Relaxed structures from a DFT study of these cases:
- P on Si's site with added H near the interface of HfO2/SiO2 on Si(001)
- P on Si's site near the interface of HfO2/SiO2 on Si(001)

They can include metastable forms and reference structures, such as a clean host or a free molecule. Learned potentials proposed many of the starting structures, and made any amorphous part.

A periodic cell (H4Hf33O130PSi121, charge +1), relaxed in HSE06:
289
Lattice="10.8885 0 0 0 10.8885 0 1.0762 -0.3654 37.9438" pbc="T T T"
O 2.863 2.719 0.185
O 8.325 8.112 0.24
Si 4.04 3.843 0.291
Si 9.47 9.261 0.265
Si 1.599 1.723 0.423
Si 2.011 7.047 0.368
Si 4.109 9.389 0.427
Si 7.205 6.969 0.498
Si 7.514 1.794 0.574
Si 9.181 3.57 0.622
Si 0.25 8.14 1.543
Si 2.831 0.049 1.623
Si 8.49 0.013 1.713
Si 5.679 2.775 1.664
Si 3.033 5.458 1.714
Si 5.637 8.191 1.745
Si 8.309 5.381 1.803
Si 0.105 2.756 1.856
Si 4.274 1.372 2.981
Si 9.79 6.789 2.994
Si 1.533 9.524 2.999
Si 7.039 9.569 3.043
Si 1.565 4.154 3.063
Si 4.346 6.797 3.124
Si 9.787 1.288 3.192
Si 6.931 4.101 3.164
Si 5.633 0.018 4.38
Si 2.928 2.735 4.371
Si 8.356 2.702 4.436
Si 0.218 5.483 4.433
Si 2.917 8.182 4.38
Si 8.408 8.162 4.361
Si 5.647 5.466 4.533
Si 0.259 10.83 4.489
Si 1.605 1.368 5.784
Si 6.983 1.358 5.77
Si 4.251 4.077 5.792
Si 9.742 4.086 5.77
Si 1.571 6.84 5.772
Si 7.062 6.837 5.801
Si 4.289 9.532 5.759
Si 9.736 9.493 5.787
Si 2.95 0.009 7.146
Si 8.361 -0.006 7.099
Si 0.215 2.722 7.134
Si 5.638 2.725 7.121
Si 2.912 5.466 7.121
Si 0.207 8.153 7.149
Si 5.665 8.186 7.14
Si 8.4 5.448 7.151
Si 4.316 1.374 8.502
Si 9.706 1.352 8.47
Si 1.571 4.115 8.486
Si 7 4.078 8.475
Si 4.291 6.795 8.486
Si 9.749 6.805 8.525
Si 1.569 9.521 8.484
Si 7.035 9.552 8.5
Si 11.051 -0.029 9.809
Si 8.342 2.719 9.842
Si 2.959 2.763 9.825
Si 2.95 8.172 9.839
Si 5.678 0.023 9.859
Si 5.667 5.438 9.85
Si 11.103 5.439 9.869
Si 8.372 8.175 9.862
Si 1.55 1.374 11.051
Si 9.69 4.082 11.179
Si 1.597 6.806 11.198
Si 6.99 6.821 11.206
Si 4.353 9.521 11.181
Si 9.703 9.538 11.247
Si 7.026 1.353 11.279
Si 4.318 4.102 11.259
Si 2.964 0.082 12.36
Si 11.058 2.65 12.414
Si 8.334 5.455 12.54
Si 11.114 8.165 12.55
P 5.672 2.721 12.626
Si 2.971 5.512 12.619
Si 5.682 8.18 12.617
Si 8.33 -0.047 12.707
Si 1.507 4.046 13.695
Si 1.673 9.602 13.72
Si 4.277 1.324 13.881
Si 9.801 1.317 13.916
Si 9.727 6.816 13.906
Si 6.989 4.103 13.983
Si 4.254 6.941 14.044
Si 7.004 9.46 14.148
Si 2.632 2.554 15.042
Si 0.581 0.179 15.14
Si 10.901 5.176 15.051
Si 8.7 2.926 15.165
Si 3.283 8.805 15.209
Si 5.117 10.425 15.208
Si 5.817 5.751 15.299
O 1.643 1.354 15.525
Si 8.241 7.816 15.452
O 9.769 4.094 15.598
O 7.096 6.68 15.686
H 0.793 5.777 16.149
O 3.04 3.34 16.39
O 8.147 2.174 16.492
O 11.218 10.272 16.544
H 5.385 0.01 16.593
O 5.107 5.409 16.71
O 2.504 8.69 16.668
O 8.892 8.073 16.933
Si 1.29 9.382 17.53
O 6.463 3.549 17.845
Si 2.573 3.388 17.948
Si 7.846 2.719 17.996
O 10.038 5.921 17.975
O 1.056 3.992 18.052
Si 5.309 4.644 18.121
Si 9.787 7.507 18.187
O 11.222 8.253 18.17
O 9.214 3.486 18.439
O 2.649 1.901 18.537
O 3.818 4.208 18.611
Si 10.49 4.501 18.641
O 1.959 10.273 18.691
O 7.438 1.52 18.963
O 5.947 5.559 19.283
Si 2.059 0.776 19.527
O 9.023 7.764 19.61
O 11.446 1.283 19.889
O 6.656 10.09 19.969
O 10.7 4.73 20.205
Si 7.523 0.558 20.253
O 9.121 0.281 20.419
Si 6.38 5.2 20.811
O 2.935 0.616 20.859
Si 10.378 1.047 21.055
O 7.818 4.539 21.074
Si 9.197 8.004 21.215
Hf 5.989 8.82 21.311
O 5.269 4.182 21.436
O 6.378 6.678 21.49
O 7.072 1.218 21.642
O 10.365 8.957 21.589
O 3.243 5.781 21.668
Hf 9.704 4.478 21.838
O 10.023 2.43 21.891
O 4.144 8.248 21.855
O 7.855 8.579 22.03
O 9.307 6.588 22.052
O 1.553 7.724 22.149
O 2.85 3.169 22.175
Si 3.881 4.394 22.201
O 11.021 0.291 22.334
Si 3.014 7.213 22.368
O 5.4 10.286 22.582
Hf 3.139 1.059 22.785
O 11.273 4.823 23.146
Hf 0.693 9.252 23.126
Hf 7.576 6.662 23.326
O 2.587 9.98 23.276
Hf 6.575 0.868 23.537
O 4.89 1.962 23.58
O 1.578 1.837 23.714
O 6.468 5.038 23.823
O 3.834 4.629 23.852
O 8.851 4.886 23.936
Hf 10.431 1.56 23.956
O 8.401 2.007 24.003
O 3.35 7.241 24.039
O 5.877 7.637 24.031
Hf 4.434 9.222 24.136
Hf 1.839 3.849 24.179
Hf 10.422 6.051 24.734
O 11.458 7.846 24.658
O 10.638 10.63 24.736
O 8.727 7.458 24.781
O 6.216 10.176 24.898
Hf 7.493 3.631 25.018
Hf 5.039 5.944 24.99
O 3.707 0.35 25.063
O 11.001 3.084 25.259
O 6.572 1.699 25.532
O 1.373 5.503 25.454
Hf 4.534 2.21 25.716
O 2.709 3.024 25.891
O 5.579 4.03 25.926
Hf 2.152 7.335 26.012
O 3.705 8.794 26.029
O 6.695 6.288 26.327
O 3.751 6.047 26.507
O 8.607 9.784 26.522
O 9.783 6.012 26.607
Hf 6.824 -0.23 26.762
Hf 8.299 7.598 26.786
Hf 10.525 10.446 26.792
O 1.455 0.791 26.86
O 7.981 3.772 26.912
O 1.278 9.137 26.874
Hf 3.015 10.488 26.917
O 9.927 1.474 27.045
Hf 0.933 2.728 27.164
O 4.688 0.913 27.349
O 6.508 8.837 27.567
Hf 6.507 4.936 27.899
O 9.972 7.947 28.023
O 1.936 6.915 28.066
O 7.257 1.155 28.186
O 10.382 3.93 28.206
O 2.24 3.799 28.322
Hf 8.868 2.514 28.383
O 4.908 3.692 28.464
Hf 3.374 5.484 28.493
O 8.022 6.191 28.547
Hf 9.954 5.874 28.749
O 5.214 6.412 28.847
O 2.77 9.731 28.875
O 10.62 10.342 28.871
Hf 0.83 8.526 28.977
Hf 5.592 1.896 29.206
O 0.92 1.883 29.364
O 7.295 3.482 29.413
Hf 5.769 8.349 29.397
O 5.4 10.497 29.649
O 3.729 1.522 29.905
O 11.062 6.952 30.115
Hf 2.354 2.985 30.207
O 9.263 1.882 30.27
O 2.894 5.12 30.378
O 7.377 8.229 30.386
Hf 3.605 10.38 30.526
Hf 10.89 0.499 30.585
O 9.543 4.655 30.77
O 4.416 8.498 30.904
O 0.906 9.372 30.884
O 5.857 2.5 31.251
Hf 7.927 3.252 31.402
O 1.942 0.861 31.611
O 1.069 3.7 31.671
Si 7.717 8.422 31.95
Si 10.588 4.506 31.981
O 3.517 3.403 32.065
O 7.077 4.929 32.103
Hf 11.164 7.875 32.139
O 9.177 7.862 32.205
O 9.884 0.107 32.281
O 2.406 7.226 32.264
O 7.469 9.966 32.334
Si 4.83 2.606 32.517
Hf 2.523 5.201 32.46
O 7.825 1.723 32.646
O 11.248 5.826 32.62
O 3.212 9.852 32.705
O 6.516 7.601 32.77
Si 8.418 0.261 32.932
O 4.246 1.132 32.891
Si 2.74 0.484 32.998
O 4.738 5.966 32.958
Hf 4.064 7.968 32.964
O 9.792 3.601 33.102
Si 6.386 5.953 33.106
O 5.428 3.31 33.861
O 11.192 8.712 33.942
O 1.923 0.789 34.322
O 2.443 5.22 34.424
O 7.192 5.85 34.523
O 8.275 0.077 34.558
Si 9.997 3.442 34.754
O 3.426 7.635 34.826
O 11.517 2.887 35.117
O 8.808 2.509 35.285
O 9.634 4.909 35.317
O 9.268 7.46 35.271
O 3.492 2.524 35.362
Si 5.115 2.786 35.383
Si 2.455 6.471 35.44
Si 10.762 8.136 35.371
O 6.211 1.573 35.531
Si 1.96 1.95 35.459
Si 8.488 6.06 35.487
Si 7.823 1.248 35.567
O 11.841 6.997 35.753
O 5.438 3.782 36.639
O 10.802 9.215 36.621
O 1.874 1.251 36.923
O 2.882 5.901 36.908
O 7.863 6.001 36.989
O 8.151 0.792 37.076
H 10.742 3.632 37.24
H 5.835 9.599 37.164
O 4.098 7.895 37.912

A periodic cell (H4Hf33O130PSi121, net moment 1 μB), relaxed in HSE06:
289
Lattice="10.8885 0 0 0 10.8885 0 1.0762 -0.3654 37.9438" pbc="T T T"
O 2.861 2.718 0.171
O 8.324 8.108 0.225
Si 4.038 3.841 0.304
Si 9.469 9.259 0.278
Si 1.6 1.722 0.435
Si 2.01 7.048 0.384
Si 4.108 9.386 0.444
Si 7.205 6.97 0.511
Si 7.511 1.792 0.592
Si 9.178 3.567 0.636
Si 2.829 0.047 1.637
Si 0.247 8.14 1.558
Si 8.487 0.01 1.728
Si 5.676 2.773 1.678
Si 3.03 5.456 1.728
Si 8.307 5.381 1.815
Si 5.637 8.189 1.76
Si 0.106 2.754 1.868
Si 4.271 1.371 2.998
Si 9.787 6.789 3.011
Si 1.531 9.526 3.015
Si 1.563 4.153 3.081
Si 4.344 6.796 3.141
Si 7.037 9.566 3.062
Si 9.786 1.287 3.207
Si 6.928 4.102 3.177
Si 5.63 0.018 4.398
Si 2.926 2.734 4.391
Si 8.354 2.702 4.45
Si 2.916 8.184 4.397
Si 8.406 8.16 4.382
Si 0.215 5.483 4.45
Si 0.258 10.831 4.508
Si 5.646 5.465 4.551
Si 1.605 1.368 5.805
Si 6.981 1.36 5.787
Si 4.25 4.076 5.812
Si 9.736 4.087 5.789
Si 1.569 6.841 5.788
Si 7.06 6.835 5.822
Si 4.286 9.535 5.78
Si 9.736 9.493 5.807
Si 8.36 -0.004 7.113
Si 0.213 2.724 7.15
Si 5.637 2.725 7.142
Si 2.91 5.468 7.135
Si 2.951 0.012 7.17
Si 8.396 5.446 7.172
Si 0.207 8.154 7.167
Si 5.663 8.187 7.158
Si 4.316 1.377 8.529
Si 9.702 1.355 8.483
Si 1.571 4.117 8.499
Si 6.997 4.077 8.5
Si 4.288 6.794 8.501
Si 9.748 6.805 8.541
Si 1.569 9.522 8.503
Si 7.032 9.557 8.513
Si 11.046 -0.028 9.814
Si 2.958 2.776 9.835
Si 2.951 8.173 9.848
Si 5.687 0.025 9.873
Si 8.342 2.712 9.853
Si 5.654 5.437 9.861
Si 11.104 5.442 9.877
Si 8.37 8.18 9.866
Si 1.547 1.379 11.048
Si 9.687 4.085 11.18
Si 1.591 6.816 11.206
Si 6.986 6.823 11.201
Si 4.356 9.522 11.189
Si 7.045 1.34 11.298
Si 4.297 4.121 11.281
Si 9.699 9.541 11.252
Si 2.964 0.088 12.342
Si 11.055 2.651 12.398
Si 8.332 5.461 12.518
Si 11.108 8.173 12.533
P 5.67 2.727 12.597
Si 2.959 5.529 12.609
Si 5.682 8.179 12.608
Si 8.341 -0.056 12.696
Si 1.504 4.05 13.677
Si 1.672 9.609 13.7
Si 4.278 1.335 13.855
Si 9.801 1.318 13.902
Si 9.72 6.82 13.885
Si 6.986 4.105 13.952
Si 4.25 6.945 14.034
Si 7.01 9.457 14.132
Si 2.634 2.557 15.012
Si 10.891 5.175 15.017
Si 0.586 0.19 15.114
Si 8.693 2.937 15.126
Si 3.288 8.816 15.177
Si 5.116 10.433 15.168
Si 5.822 5.746 15.266
Si 8.235 7.814 15.427
O 1.642 1.367 15.52
O 9.762 4.098 15.591
O 7.087 6.685 15.687
H 0.775 5.779 16.123
O 3.049 3.336 16.373
O 8.126 2.199 16.467
O 11.221 10.284 16.529
H 5.382 0.015 16.556
O 5.132 5.376 16.691
O 2.512 8.697 16.65
O 8.887 8.072 16.922
Si 1.294 9.386 17.497
Si 2.577 3.39 17.919
O 6.454 3.522 17.911
Si 7.853 2.713 17.976
O 1.058 3.991 18.042
O 10.04 5.927 17.982
Si 5.307 4.638 18.108
Si 9.79 7.516 18.162
O 11.224 8.263 18.155
O 9.216 3.485 18.434
O 2.649 1.908 18.532
O 3.812 4.214 18.601
Si 10.493 4.499 18.618
O 1.956 10.27 18.678
O 7.493 1.487 18.937
O 5.933 5.568 19.277
Si 2.054 0.775 19.501
O 9.036 7.773 19.605
O 11.44 1.279 19.878
O 6.662 10.087 19.967
Si 7.532 0.555 20.242
O 10.701 4.715 20.193
O 9.122 0.259 20.459
O 2.925 0.618 20.845
Si 6.374 5.196 20.794
Si 10.388 1.04 21.053
O 7.815 4.542 21.076
Si 9.2 7.999 21.206
Hf 5.994 8.808 21.291
O 5.269 4.176 21.432
O 6.369 6.669 21.49
O 7.059 1.229 21.622
O 10.357 8.956 21.614
O 3.245 5.782 21.669
Hf 9.708 4.475 21.816
O 10.03 2.423 21.895
O 4.149 8.248 21.875
O 9.311 6.583 22.047
O 7.851 8.565 22.021
O 2.843 3.173 22.17
Si 3.881 4.391 22.195
O 1.556 7.724 22.152
O 11.051 0.294 22.331
Si 3.016 7.21 22.372
O 5.418 10.272 22.572
Hf 3.127 1.059 22.761
O 11.271 4.82 23.143
Hf 0.698 9.254 23.129
Hf 7.575 6.649 23.314
O 2.596 9.983 23.274
Hf 6.575 0.868 23.515
O 4.881 1.949 23.566
O 1.583 1.84 23.719
O 3.837 4.622 23.849
O 6.467 5.028 23.825
Hf 10.435 1.563 23.948
O 8.85 4.883 23.937
O 8.403 2.001 23.998
O 3.349 7.234 24.043
O 5.879 7.626 24.038
Hf 4.443 9.216 24.126
Hf 1.839 3.85 24.175
Hf 10.42 6.05 24.725
O 11.458 7.847 24.66
O 10.64 10.633 24.734
O 8.723 7.453 24.775
O 6.219 10.175 24.89
Hf 7.495 3.626 25.015
Hf 5.04 5.938 24.991
O 3.71 0.345 25.072
O 11.001 3.081 25.259
O 6.569 1.698 25.519
O 1.371 5.503 25.451
Hf 4.531 2.204 25.704
O 2.709 3.025 25.891
O 5.58 4.025 25.931
Hf 2.154 7.333 26.011
O 3.707 8.79 26.025
O 6.694 6.288 26.331
O 3.751 6.042 26.508
O 8.611 9.782 26.517
O 9.783 6.013 26.602
Hf 6.829 -0.227 26.751
Hf 8.301 7.595 26.779
Hf 10.529 10.445 26.79
O 1.459 0.79 26.862
O 7.981 3.77 26.911
O 1.281 9.137 26.874
Hf 3.021 10.486 26.915
O 9.93 1.472 27.048
Hf 0.936 2.727 27.162
O 4.69 0.919 27.349
O 6.506 8.846 27.565
Hf 6.509 4.935 27.899
O 9.975 7.947 28.019
O 1.939 6.915 28.066
O 7.257 1.158 28.179
O 10.384 3.931 28.203
O 2.24 3.8 28.323
Hf 8.87 2.514 28.383
O 4.908 3.7 28.475
Hf 3.378 5.484 28.496
O 8.025 6.19 28.546
Hf 9.957 5.875 28.747
O 5.216 6.418 28.847
O 2.775 9.73 28.878
O 10.622 10.342 28.87
Hf 0.832 8.525 28.978
Hf 5.593 1.896 29.206
O 0.92 1.884 29.365
O 7.297 3.481 29.413
Hf 5.769 8.355 29.395
O 5.402 10.506 29.654
O 3.728 1.525 29.903
O 11.063 6.951 30.113
Hf 2.355 2.988 30.208
O 9.264 1.881 30.269
O 2.893 5.121 30.379
O 7.376 8.234 30.384
Hf 3.607 10.384 30.53
Hf 10.891 0.498 30.586
O 9.545 4.654 30.77
O 4.419 8.504 30.905
O 0.905 9.371 30.885
O 5.856 2.503 31.251
Hf 7.928 3.253 31.404
O 1.942 0.86 31.611
O 1.069 3.7 31.674
Si 7.719 8.422 31.949
Si 10.588 4.506 31.983
O 3.518 3.404 32.065
O 7.077 4.931 32.103
Hf 11.166 7.877 32.147
O 9.178 7.86 32.198
O 9.885 0.109 32.282
O 2.407 7.227 32.264
O 7.473 9.965 32.336
Si 4.831 2.607 32.52
Hf 2.524 5.201 32.466
O 7.825 1.721 32.64
O 11.25 5.826 32.619
O 3.21 9.852 32.705
O 6.519 7.601 32.768
Si 8.419 0.261 32.937
O 4.246 1.13 32.883
Si 2.739 0.485 33.001
O 4.741 5.968 32.958
Hf 4.064 7.968 32.969
O 9.791 3.603 33.102
Si 6.389 5.953 33.111
O 5.429 3.308 33.864
O 11.185 8.716 33.944
O 1.922 0.79 34.322
O 2.448 5.225 34.426
O 7.194 5.851 34.525
O 8.275 0.08 34.56
Si 9.997 3.443 34.76
O 3.426 7.636 34.825
O 11.518 2.887 35.112
O 8.805 2.51 35.278
O 9.634 4.911 35.315
O 9.266 7.461 35.265
O 3.491 2.524 35.353
Si 5.115 2.787 35.393
Si 2.455 6.473 35.449
Si 10.758 8.139 35.379
O 6.211 1.571 35.528
Si 1.96 1.948 35.467
Si 8.487 6.062 35.497
Si 7.823 1.249 35.577
O 11.838 6.995 35.74
O 5.438 3.782 36.644
O 10.804 9.213 36.627
O 1.875 1.25 36.925
O 2.878 5.907 36.913
O 7.861 6.002 36.993
O 8.154 0.796 37.081
H 10.727 3.619 37.246
H 5.832 9.595 37.178
O 4.099 7.893 37.914

A periodic cell (H5Hf33O130PSi121), relaxed in r2SCAN:
290
Lattice="10.8885 0 0 0 10.8885 0 1.0762 -0.3654 37.9438" pbc="T T T"
O 2.848 2.747 0.123
O 8.313 8.126 0.177
Si 9.459 9.28 0.242
Si 4.029 3.87 0.266
Si 1.589 1.747 0.401
Si 2.001 7.06 0.359
Si 4.099 9.401 0.401
Si 7.197 6.983 0.477
Si 7.507 1.811 0.552
Si 9.179 3.592 0.588
Si 0.238 8.16 1.524
Si 2.824 0.066 1.597
Si 5.668 2.799 1.631
Si 8.483 0.032 1.695
Si 3.027 5.476 1.703
Si 5.63 8.208 1.725
Si 0.098 2.778 1.838
Si 8.304 5.399 1.78
Si 4.266 1.399 2.958
Si 9.78 6.81 2.981
Si 1.524 9.546 2.981
Si 7.032 9.587 3.029
Si 6.916 4.121 3.14
Si 1.558 4.173 3.054
Si 4.338 6.819 3.112
Si 9.78 1.307 3.177
Si 5.63 0.05 4.359
Si 8.335 2.716 4.415
Si 2.92 2.753 4.365
Si 0.208 5.503 4.423
Si 2.908 8.206 4.367
Si 8.401 8.181 4.357
Si 0.251 -0.04 4.48
Si 5.64 5.486 4.523
Si 9.713 4.101 5.744
Si 4.283 9.573 5.733
Si 1.594 1.386 5.781
Si 6.982 1.373 5.774
Si 4.248 4.094 5.789
Si 1.562 6.861 5.762
Si 7.053 6.858 5.798
Si 9.731 9.511 5.789
Si 2.952 0.032 7.146
Si 8.362 0.009 7.119
Si 5.635 2.74 7.127
Si 11.059 2.733 7.109
Si 2.902 5.488 7.113
Si 8.388 5.456 7.147
Si 5.663 8.243 7.115
Si 0.203 8.17 7.155
Si 1.514 4.129 8.436
Si 4.288 6.864 8.439
Si 4.309 1.396 8.516
Si 9.701 1.367 8.504
Si 6.994 4.093 8.489
Si 9.732 6.817 8.523
Si 1.568 9.547 8.488
Si 7.027 9.577 8.526
Si 11.07 -0.019 9.846
Si 2.894 2.796 9.76
Si 5.647 5.515 9.782
Si 2.948 8.196 9.844
Si 5.683 0.06 9.903
Si 8.319 2.72 9.887
Si 11.086 5.45 9.867
Si 8.372 8.18 9.882
Si 1.595 1.38 11.085
Si 4.202 4.232 11.079
Si 9.706 4.072 11.198
Si 1.585 6.821 11.196
Si 6.992 6.803 11.217
Si 4.368 9.521 11.203
Si 9.755 9.49 11.276
Si 7.099 1.288 11.366
H 5.049 3.341 11.915
Si 3.029 0.095 12.422
Si 11.085 2.642 12.443
Si 8.336 5.421 12.567
Si 2.957 5.526 12.563
Si 11.14 8.14 12.584
Si 5.694 8.162 12.64
Si 8.405 -0.108 12.731
P 6.336 2.089 13.357
Si 1.576 4.029 13.696
Si 1.712 9.584 13.751
Si 9.824 1.313 13.948
Si 9.755 6.761 13.945
Si 4.373 1.229 14.034
Si 4.255 6.879 14.03
Si 7.104 4.075 14.112
Si 7.013 9.441 14.18
Si 2.698 2.53 15.063
Si 11.022 5.169 15.101
Si 0.616 0.179 15.158
Si 8.843 2.974 15.263
Si 5.837 5.717 15.309
Si 3.275 8.697 15.254
Si 5.089 10.277 15.333
Si 8.247 7.793 15.458
O 1.676 1.356 15.572
O 7.085 6.679 15.742
O 10.005 4.037 15.776
H 0.932 5.852 16.145
O 3.064 3.354 16.413
O 8.275 2.173 16.572
O 11.239 10.266 16.57
O 5.099 5.401 16.727
O 2.455 8.577 16.704
H 5.38 10.677 16.741
O 8.892 8.067 16.954
Si 1.286 9.349 17.549
O 6.517 3.567 17.856
Si 7.893 2.727 18.041
Si 2.611 3.376 17.968
O 10.058 5.916 17.99
O 1.097 3.983 18.114
Si 5.335 4.639 18.125
Si 9.775 7.499 18.203
O 11.193 8.274 18.25
O 2.691 1.878 18.548
O 9.244 3.486 18.564
O 3.86 4.179 18.654
Si 10.527 4.508 18.668
O 1.994 10.241 18.701
O 7.432 1.535 19.004
O 5.965 5.566 19.294
Si 2.087 0.75 19.52
O 8.988 7.726 19.634
O 0.585 1.272 19.884
O 6.672 10.082 19.989
O 10.749 4.787 20.236
Si 7.541 0.553 20.267
O 9.14 0.267 20.422
Si 6.393 5.194 20.814
O 2.951 0.589 20.872
Si 10.402 1.039 21.046
O 7.836 4.54 21.092
Si 9.197 7.994 21.225
Hf 6.001 8.811 21.32
O 5.289 4.162 21.442
O 6.384 6.67 21.509
O 10.37 8.959 21.574
O 7.1 1.205 21.669
O 3.257 5.764 21.663
Hf 9.727 4.474 21.829
O 10.042 2.426 21.887
O 4.148 8.239 21.879
O 9.327 6.59 22.087
O 1.551 7.702 22.148
O 7.861 8.579 22.058
O 2.855 3.148 22.168
Si 3.892 4.372 22.194
O 11.046 0.285 22.332
Si 3.015 7.192 22.368
O 5.389 10.289 22.582
Hf 3.156 1.041 22.788
O 11.295 4.821 23.15
Hf 0.693 9.239 23.118
Hf 7.584 6.645 23.334
O 2.583 9.963 23.286
Hf 6.582 0.853 23.549
O 4.908 1.967 23.587
O 1.594 1.819 23.731
O 6.471 5.018 23.82
O 3.841 4.608 23.851
Hf 10.438 1.546 23.951
O 8.413 1.994 24.009
O 8.862 4.873 23.953
O 3.346 7.215 24.044
O 5.879 7.625 24.037
Hf 4.436 9.201 24.128
Hf 1.848 3.833 24.175
Hf 10.43 6.041 24.734
O 11.462 7.836 24.656
O 10.632 10.61 24.73
O 8.729 7.461 24.789
O 6.219 10.151 24.898
Hf 7.506 3.616 25.012
Hf 5.04 5.932 24.983
O 3.717 0.343 25.055
O 11.001 3.076 25.256
O 1.379 5.486 25.469
O 6.584 1.677 25.552
Hf 4.543 2.207 25.722
O 2.718 3.016 25.9
O 5.588 4.019 25.929
Hf 2.155 7.324 26.008
O 3.714 8.779 26.03
O 6.697 6.281 26.323
O 3.759 6.03 26.506
O 8.601 9.777 26.523
O 9.788 6.002 26.608
Hf 6.817 -0.238 26.762
O 1.453 0.782 26.846
Hf 8.296 7.594 26.784
Hf 10.519 10.429 26.785
O 7.995 3.766 26.906
O 1.277 9.126 26.865
Hf 3.017 10.481 26.901
O 9.922 1.46 27.034
Hf 0.935 2.721 27.156
O 4.689 0.896 27.351
O 6.492 8.821 27.558
Hf 6.506 4.922 27.89
O 9.97 7.951 28.019
O 1.942 6.911 28.068
O 7.263 1.139 28.195
O 10.387 3.92 28.201
O 2.237 3.797 28.317
Hf 8.873 2.503 28.377
O 4.901 3.674 28.45
Hf 3.375 5.477 28.491
O 8.02 6.179 28.547
Hf 9.952 5.861 28.749
O 5.22 6.394 28.847
O 2.768 9.728 28.863
O 10.616 10.341 28.87
Hf 0.831 8.519 28.973
Hf 5.592 1.886 29.203
O 0.919 1.873 29.344
O 7.294 3.477 29.401
Hf 5.759 8.335 29.387
O 5.403 10.492 29.658
O 3.722 1.515 29.894
O 11.066 6.944 30.11
Hf 2.349 2.977 30.198
O 9.274 1.889 30.272
O 2.899 5.12 30.377
O 7.374 8.212 30.366
Hf 3.598 10.371 30.517
Hf 10.893 0.497 30.581
O 9.531 4.674 30.735
O 4.396 8.479 30.886
O 0.917 9.369 30.881
O 5.844 2.509 31.234
Hf 7.922 3.253 31.391
O 1.936 0.866 31.6
O 1.047 3.696 31.65
Si 7.704 8.411 31.935
Si 10.569 4.513 31.954
O 3.494 3.388 32.066
O 7.063 4.936 32.069
Hf 11.158 7.875 32.133
O 9.165 7.848 32.196
O 9.873 0.099 32.272
O 2.387 7.22 32.253
O 7.455 9.958 32.309
Si 4.823 2.605 32.508
Hf 2.507 5.192 32.456
O 7.801 1.714 32.623
O 11.228 5.823 32.618
O 3.2 9.845 32.694
O 6.493 7.597 32.752
Si 8.401 0.254 32.917
O 4.25 1.122 32.88
O 4.715 5.951 32.939
Si 2.736 0.482 32.989
Hf 4.047 7.961 32.953
O 9.748 3.602 33.057
Si 6.365 5.944 33.086
O 5.433 3.322 33.84
O 11.187 8.729 33.922
O 1.912 0.785 34.308
O 2.427 5.208 34.418
O 8.252 0.075 34.541
O 7.175 5.841 34.5
Si 9.969 3.448 34.719
O 3.404 7.627 34.81
O 11.494 2.892 35.059
O 8.773 2.522 35.248
O 9.245 7.475 35.231
O 3.474 2.547 35.318
O 9.627 4.923 35.273
Si 1.942 1.965 35.432
Si 5.1 2.806 35.367
Si 2.429 6.463 35.435
Si 10.742 8.147 35.352
O 6.185 1.578 35.517
Si 8.473 6.068 35.463
Si 7.798 1.252 35.551
O 11.81 6.99 35.723
O 5.426 3.819 36.605
O 10.794 9.235 36.589
O 1.849 1.279 36.898
O 2.858 5.898 36.899
O 7.852 6.004 36.963
O 8.146 0.793 37.052
H 5.824 9.607 37.133
H 10.74 3.649 37.203
O 4.093 7.9 37.868
